{"compound": "In2S3", "space_group": "C2/m", "method": "DFT-r2SCAN", "elastic Debye temperature [K]": 296.4}
{"compound": "vanadium sulfide (V3S2)", "space_group": "I4/mmm", "system": "at 1.5 GPa", "method": "HSE06+D3(BJ)", "volume [Å³/atom]": 12.6}
{"compound": "tantalum diselenide (TaSe2)", "space_group": "R-3m", "system": "+1.12% shear strain between [1-100] and [11-20]", "method": "r2SCAN+D3(BJ)", "remark": "without LO-TO splitting", "highest zone-center phonon [cm-1]": 269}
{"compound": "Pb2ZnI6", "space_group": "P-31m", "method": "rVV10", "remark": "doubtful", "electron effective mass [m_e]": 0.45}
{"compound": "MgCd5Te6", "space_group": "Pm", "method": "r2SCAN+rVV10", "remark": "doubtful: it includes the strain energy of another functional's geometry", "formation energy [eV/atom]": -0.59}
{"compound": "ε-bismuth trioxide", "experimental value": "Bi2O3 (P21/c): refractive index = 2.45 (at 589 nm)", "method": "DFT-PBEsol", "lowest optical phonon at the zone centre (negative if imaginary) [cm⁻¹]": 30.19, "mean electronic relative permittivity": 5.878, "long-wavelength refractive index (mean over directions)": 2.425}
{"compound": "Nb2AsP", "space_group": "Pmc21", "method": "DFT-r2SCAN", "density [g/cm³]": 6.980, "mean distance to the nearest neighbour [Å]": 2.529, "lattice constant a [Å]": 3.491, "lattice constant b [Å]": 6.390, "lattice constant c [Å]": 6.222, "mean distance from the Nb site to its 6 nearest neighbours [Å]": 2.631}
{"compound": "Sn2Se3", "space_group": "R-3m", "system": "on the lattice of Sn2Te3", "method": "DFT-HSE06", "computed band gap [eV]": 0.00}